{"compound": "α-quartz GeO₂", "system": "nearest-neighbor N_O–Hᵢ pair, charge +1, spin 1/2, about C1 symmetry, nucleus: O with 2 Ge at 1.73 to 1.75 Å, 2.73 Å from the atom with the most spin", "method": "PBEsol on HSE06 geometries", "isotropic part of the ¹⁷O hyperfine tensor [MHz]": -6.33, "axial component of the ¹⁷O hyperfine tensor, (A∥ − A_iso)/2 [MHz]": -8.96, "e²qQ/h for ¹⁷O [MHz]": -6.89, "Voronoi spin population of the atom [electrons]": 0.054}
{"compound": "zircon-type HfSiO₄", "system": "nearest-neighbor La_Hf–v_O pair, charge +2, spin 1/2, about C1 symmetry, nucleus: O with 1 Si at 1.64 Å and 2 Hf at 2.11 to 2.26 Å, 2.68 Å from the atom with the most spin", "method": "PBEsol on HSE06 geometries", "remark": "the defect's images may have set the spin's place", "isotropic part of the ¹⁷O hyperfine tensor [MHz]": -4.39, "axial component of the ¹⁷O hyperfine tensor, (A∥ − A_iso)/2 [MHz]": -2.68, "e²qQ/h for ¹⁷O [MHz]": 3.06, "Voronoi spin population of the atom [electrons]": 0.015}
{"compound": "monoclinic HfO₂", "space_group": "P2₁/c", "system": "nearest-neighbor Ca_Hf–S_O pair, charge +1, spin 1/2, on the O site with 3 Hf at a mean 2.08 Å, about C1 symmetry, nucleus: O with 1 S at 2.09 Å and 3 Hf at 2.15 to 2.20 Å, 2.09 Å from the atom with the most spin", "method": "HSE06", "remark": "this charge is never the stable one", "isotropic part of the ¹⁷O hyperfine tensor [MHz]": -56.8, "axial component of the ¹⁷O hyperfine tensor, (A∥ − A_iso)/2 [MHz]": -39.7, "e²qQ/h for ¹⁷O [MHz]": -4.44, "η": 0.29, "Voronoi spin population of the atom [electrons]": 0.238, "site-projected net spin of s character (PAW sphere) [electrons]": 0.008}
{"compound": "bixbyite In₂O₃", "system": "N_O, charge +2, spin 1/2, about C1 symmetry, nucleus: O with 4 In at 2.16 to 2.23 Å, 2.71 Å from the atom with the most spin", "method": "DD-PBE0 on HSE06 geometries", "isotropic part of the ¹⁷O hyperfine tensor [MHz]": -15.2, "axial component of the ¹⁷O hyperfine tensor, (A∥ − A_iso)/2 [MHz]": -7.84, "e²qQ/h for ¹⁷O [MHz]": 1.51, "Voronoi spin population of the atom [electrons]": 0.044}
{"compound": "hexagonal La₂O₃", "system": "Cr_La, charge -2, spin 5/2, about C1 symmetry, nucleus: O with 3 La at 2.35 to 2.36 Å and 1 Cr at 2.63 Å, 2.63 Å from the atom with the most spin", "method": "HSE06", "remark": "this charge is never the stable one; the ground state is unsure", "isotropic part of the ¹⁷O hyperfine tensor [MHz]": -4.65, "axial component of the ¹⁷O hyperfine tensor, (A∥ − A_iso)/2 [MHz]": -0.31, "e²qQ/h for ¹⁷O [MHz]": -1.58, "η": 0.52, "Voronoi spin population of the atom [electrons]": 0.041, "site-projected net spin of s character (PAW sphere) [electrons]": 0.002}
{"compound": "corundum (Al₂O₃)", "system": "nearest-neighbor Y_Al–v_O pair, charge +1, spin 1/2, about C1 symmetry, nucleus: O with 4 Al at 1.85 to 1.99 Å, 1.95 Å from the atom with the most spin", "method": "PBEsol on HSE06 geometries", "isotropic part of the ¹⁷O hyperfine tensor [MHz]": -35.9, "axial component of the ¹⁷O hyperfine tensor, (A∥ − A_iso)/2 [MHz]": -6.00, "e²qQ/h for ¹⁷O [MHz]": 2.58, "Voronoi spin population of the atom [electrons]": 0.042}
{"compound": "anatase TiO2", "space_group": "I41/amd", "system": "Cr on Ti's site, charge +1, spin 1/2, about Cs symmetry, nucleus: O with 1 Cr at 1.90 Å and 2 Ti at 1.96 to 1.98 Å, 1.9 Å from the atom with the most spin, mean of 2 alike", "method": "PBEsol on HSE06 geometries", "isotropic part of the ¹⁷O hyperfine tensor [MHz]": 2.42, "axial component of the ¹⁷O hyperfine tensor, (A∥ − A_iso)/2 [MHz]": -5.78, "e²qQ/h for ¹⁷O [MHz]": -2.91, "Voronoi spin population of the atom [electrons]": 0.024}
{"compound": "MgO", "space_group": "Fm-3m", "system": "Ti on Mg's site next to a vacancy of Mg, charge -2, spin 1, about C2v symmetry, nucleus: O with 5 Mg at 1.98 to 2.05 Å, 3.65 Å from the atom with the most spin, mean of 2 alike", "method": "r2SCAN on HSE06 geometries", "remark": "in a test radical the isotropic part was over 25% off the all-electron value", "isotropic part of the ¹⁷O hyperfine tensor [MHz]": -0.13, "axial component of the ¹⁷O hyperfine tensor, (A∥ − A_iso)/2 [MHz]": -0.25}
{"compound": "monoclinic ZrO₂", "system": "S_O, charge +3, spin 1/2, on the O site with 3 Zr at a mean 2.09 Å, about C1 symmetry, nucleus: O with 4 Zr at 2.12 to 2.31 Å, 2.89 Å from the atom with the most spin", "method": "DD-PBE0 on HSE06 geometries", "remark": "this charge is never the stable one", "isotropic part of the ¹⁷O hyperfine tensor [MHz]": -5.58, "axial component of the ¹⁷O hyperfine tensor, (A∥ − A_iso)/2 [MHz]": -3.82, "e²qQ/h for ¹⁷O [MHz]": -0.68, "Voronoi spin population of the atom [electrons]": 0.025}
{"compound": "quartz (SiO₂)", "space_group": "P3₂21", "system": "nearest-neighbor F_O–Hf_Si pair, charge 0, spin 1/2, about C1 symmetry, nucleus: O with 1 Si at 1.60 Å and 1 Hf at 1.91 Å, 4.58 Å from the atom with the most spin", "method": "PBEsol on HSE06 geometries", "remark": "this charge is never the stable one", "isotropic part of the ¹⁷O hyperfine tensor [MHz]": -17.3, "axial component of the ¹⁷O hyperfine tensor, (A∥ − A_iso)/2 [MHz]": -3.55, "e²qQ/h for ¹⁷O [MHz]": -2.72, "Voronoi spin population of the atom [electrons]": 0.022}
{"compound": "ordered Hf₀.₅Zr₀.₅O₂", "space_group": "Pc", "system": "Sr_Hf, polar orthorhombic phase, Hf and Zr in alternate (001) planes, charge -1, spin 1/2, about C1 symmetry, nucleus: O with 1 Hf at 2.08 Å, 1 O at 2.08 Å, 1 Zr at 2.10 Å and 1 Sr at 2.34 Å, with the most spin", "method": "r2SCAN on HSE06 geometries", "remark": "this charge is never the stable one; in a test radical the isotropic part was over 25% off the all-electron value", "isotropic part of the ¹⁷O hyperfine tensor [MHz]": -84.6, "axial component of the ¹⁷O hyperfine tensor, (A∥ − A_iso)/2 [MHz]": -91.0}
{"compound": "tetragonal TiSrO₃", "space_group": "I4/mcm", "system": "nearest-neighbor Mg_Ti–Hᵢ pair, charge 0, spin 1/2, about C1 symmetry, nucleus: O with 2 Ti at 1.95 to 1.98 Å and 3 Sr at 2.61 to 2.77 Å, 2.68 Å from the atom with the most spin", "method": "HSE06", "remark": "this charge is never the stable one; some of the distortion may be the host's own", "isotropic part of the ¹⁷O hyperfine tensor [MHz]": -8.70, "axial component of the ¹⁷O hyperfine tensor, (A∥ − A_iso)/2 [MHz]": -9.08, "e²qQ/h for ¹⁷O [MHz]": -1.51, "η": 0.70, "Voronoi spin population of the atom [electrons]": 0.051, "site-projected net spin of s character (PAW sphere) [electrons]": 0.001}
{"compound": "monoclinic Ga₂O₃", "system": "nearest-neighbor Li_Ga–Ti_Ga pair, charge +2, spin 3/2, on the Ga site with 4 O at a mean 1.84 Å and the Ga site with 6 O at a mean 2.00 Å, about Cs symmetry, nucleus: O with 3 Ga at 1.86 to 1.99 Å, 4.9 Å from the atom with the most spin, mean of 2 alike", "method": "DD-PBE0 on HSE06 geometries", "remark": "the ground state is unsure", "isotropic part of the ¹⁷O hyperfine tensor [MHz]": -12.9, "axial component of the ¹⁷O hyperfine tensor, (A∥ − A_iso)/2 [MHz]": -8.16, "e²qQ/h for ¹⁷O [MHz]": 3.25, "Voronoi spin population of the atom [electrons]": 0.138}
{"compound": "rutile SnO₂", "system": "Cr_Sn, charge +2, spin 1, about C2v symmetry, nucleus: O with 1 Cr at 1.67 Å and 2 Sn at 2.24 Å, 1.67 Å from the atom with the most spin", "method": "r2SCAN on HSE06 geometries", "remark": "in a test radical the isotropic part was over 25% off the all-electron value", "isotropic part of the ¹⁷O hyperfine tensor [MHz]": 5.72, "axial component of the ¹⁷O hyperfine tensor, (A∥ − A_iso)/2 [MHz]": 1.20}
{"compound": "cubic Y2O3", "space_group": "Ia-3", "system": "F on O's site next to Zr on Y's site, charge -1, spin 1/2, on the Y site with 6 O at a mean 2.28 Å, about C1 symmetry, nucleus: O with 4 Y at 2.22 to 2.30 Å, 4.07 Å from the atom with the most spin", "method": "DD-PBE0 on HSE06 geometries", "isotropic part of the ¹⁷O hyperfine tensor [MHz]": -17.7, "axial component of the ¹⁷O hyperfine tensor, (A∥ − A_iso)/2 [MHz]": -3.85, "e²qQ/h for ¹⁷O [MHz]": 0.93, "Voronoi spin population of the atom [electrons]": 0.071}
{"compound": "wurtzite ZnO", "space_group": "P63mc", "system": "Li on Zn's site next to N on O's site, charge -1, spin 1/2, about C3v symmetry, nucleus: O with 4 Zn at 1.95 to 1.99 Å, 3.28 Å from the atom with the most spin, mean of 6 alike", "method": "DD-PBE0 on HSE06 geometries", "isotropic part of the ¹⁷O hyperfine tensor [MHz]": 2.07, "axial component of the ¹⁷O hyperfine tensor, (A∥ − A_iso)/2 [MHz]": -0.14, "e²qQ/h for ¹⁷O [MHz]": 0.46, "Voronoi spin population of the atom [electrons]": -0.002}